r2SCAN predicts that the (102) face of LiSr4CuNi2N4 (Fmmm) (non-spin-polarized) has a workfunction of 2.9 eV.